Computed values

the gas-phase dissociation Ir(C5Me5)(CO) → Ir(C5Me5) + CO was studied in PBE0-D3(BJ)//ωB97X-D3(BJ) (remark: not checked against measurements; a ground state's spin is unsure), where its bond dissociation energy (BDE) at 0 K equals 3.11 eV.

the aqueous cleavage of the Si-N bond of Si(OSiH3)(NH2)2-NHSiH3 (a cluster model of silicon oxynitride) by water (helped by H3PO4) (3 further explicit waters, etchant at 1 mol/L, associative path) was studied in r2SCAN-D4/SMD//B3LYP-D4 (remark: this method missed its lab check; in ωB97M-V/SMD it lies below a neighboring minimum, so is no barrier from that side), where its Gibbs free energy of the fourth transition state (H transfer) relative to the separated reactants at 25 °C equals -53.3 kJ mol⁻¹.